crystal	symmetry	theory	incompressibility [GPa]
rhombohedral TiTaVCr3	R3m	r²SCAN	224
orthorhombic Zn2MnO3	Pmc2_1	r²SCAN	138
InSnTe2	P4/mmm	r²SCAN	44
tetragonal W4Cr	I4/mmm	r²SCAN	309